Simulation summary

| formula | space group | system | method | remark | result |
|---|---|---|---|---|---|
| SiC | P63mc | Se on Si's site at the single Shockley stacking fault (3,1) on (0001), 4H polytype, Zhdanov numbers counted towards the Si face, charge 0, relative to its cubic site in the bulk | PBEsol on rescaled r²SCAN geometries (VASP) | not checked against measurements; a lower structure may be missing | E_site (cubic stacking, 0.9 Å from the fault midplane toward the anion face) 0.213 eV; segregation energy in a hexagonally stacked layer 1.6 Å from the fault centre towards the cation face 0.196 eV; segregation energy in a hexagonally stacked layer 4.1 Å from the fault centre towards the cation face -0.068 eV |
| Ru | Fm-3m, cubic | interstitial nitrogen at an intrinsic stacking fault on the (111) plane, most favorable bulk site taken as the zero of energy | RPBE on rescaled r²SCAN geometries (VASP) | not checked against measurements | segregation energy at a site with 6 ruthenium neighbours, 2.3 Å from the fault centre 0.952 eV; segregation energy at a site with 6 ruthenium neighbours, 4.3 Å from the fault centre 0.098 eV |